* barium scandium antimonide BaScSb (I4/mmm): PBE density 5.05 g/cm³, energy above competing phases 50 meV/atom, cohesive energy 3.71 eV/atom, states at Fermi level 0.91 per eV per atom
* SiC: 4H-SiC with 3 N added and 1 C removed, structure 02124e: PBEsol energy from the start -0.87 eV
* neodymium nickel ruthenium arsenide NdNiRuAs2 (P4/nmm), (112) facet: BEEF-vdW, on RPBE's structures adsorption energy of O by BEEF-vdW -0.75 eV
* WAs2 (tungsten diarsenide) (C2/m): r²SCAN+rVV10 energy of formation -0.10 eV per atom